compound  space group  case  theory  remark  result
the reaction Hf(CH3O)(MeCp)2(CH3)* → Hf(MeCp)2(CH3)* + CH3O* on Hf/N-terminated HfN(100)  -  -  harmonic transition-state theory on optB88-vdW//rev-vdW-DF2  the same calculation in rev-vdW-DF2 missed its lab check on barriers  log10 of the forward rate constant in s⁻¹ (200 °C) 0.8; log10 of the forward rate constant in s⁻¹ (300 °C) 2.7; log10 of the forward rate constant in s⁻¹ (400 °C) 4.1; log10 of the backward rate constant in s⁻¹ (300 °C, per site at unit coverages) 4.8; log10 of the reaction probability per collision from the gas (300 °C) 0.0
wurtzite GaN  -  F_i-In_Ga, charge 0, spin 1/2, about C1 symmetry, nucleus: Ga with 4 N at 1.90 to 1.93 Å, 1.9 Å from the atom with the most spin  PBEsol on HSE06 geometries  this charge is never the stable one; the sign means little, as η is near 1  quadrupole coupling eQVzz/h of ⁶⁹Ga 14.5 MHz
HfZrO4  Pc, no. 7  N_O-La_Zr, polar ortho. phase, Hf and Zr (001) planes stacked alternately, O site of coordination number 3, net charge 0, C1 defect symmetry  PBEsol at r²SCAN's lattice  -  bond length N-O (at the defect) 1.515 Å
clean Au(111) single-crystal surface  -  ordered monolayer of the sulfonic acid C8H18O3S (R-SO3H → RSO3* + ½ H2, R = octyl), packing density 3.43 molecules/nm², 1 per supercell  optB88-vdW on rev-vdW-DF2 geometries  not checked against measurements; noisy by about 0.05 eV; without the herringbone reconstruction  work function of the uncoated surface 5.48 eV
Co segregant at the N-terminated Ir(111)/WC-type TaN(0001) coincidence interface  -  1.02 nm² of interface per solute atom, surface cell ratio 16:13, relative rotation 13.9°, residual TaN strain 2.7% / 2.7%  RPBE  the same calculation in r2SCAN missed its lab check; an idealized interface, with no sites tried inside the TaN; the fracture surfaces are metastable  Rice-Wang change in the work of separation per solute atom (negative if embrittling) (solute on the TaN fracture surface) 0.47 eV
amorphous In-Ga oxide (In:Ga = 1:2)  -  In atom (bonded to 5 O at 2.07 to 2.28 Å), defect-free, quenched sample 3  HSE06 on r²SCAN geometries  such values missed their lab check, which had only other elements; a learned potential made the glass  quadrupole coupling C_Q of ¹¹⁵In 345 MHz
layered hexagonal AlN doped with 8.33 cat% Y, held flat  -  Al44Y4N48 SQS supercell, one configuration, coherent with wurtzite (0001) at 0% biaxial strain  HSE06 on r²SCAN+rVV10 geometries  not checked against measurements  energy relative to the wurtzite film 401.5 meV per formula unit
Ta(110) with 3.3 Cl per nm² on its terrace  -  etch step *TaCl2 + *Cl → TaCl3(g) (the Ta is an adatom, and takes Cl from the terrace), 1.23 nm² cell  RPBE//r²SCAN+rVV10  not checked against measurements; a higher saddle may lie on the way; other bonds change too  activation barrier 0.59 eV; reverse barrier (from the adsorbed products) 0.26 eV; overall barrier (largest rise from any state to a later one, desorption included) 3.44 eV